Calculated properties

Within PBE+D3(BJ), ordered Ge₀.₂₅Sn₀.₇₅ [P2/m] is found to have a mean density of states in a window of roughly ±0.4 eV centred on EF of 0.114 states/eV per atom. sinoite (Si₂N₂O) was studied in HSE06@PBE, where its calculated widest band gap in the vicinity of the Fermi level equals 6.605 eV and its calculated HOMO-LUMO gap equals 6.605 eV. Fe(Ir) in Zr₂IrAuSn₂ [R3m] (1 in 4) was studied in r²SCAN+rVV10, where its substitutional energy equals 2.33 eV. the (0 1 0) AgGaSSe surface [Cc] (8.2 Å film) was studied in r²SCAN+rVV10, where its conduction band minimum below the vacuum level equals 4.09 eV.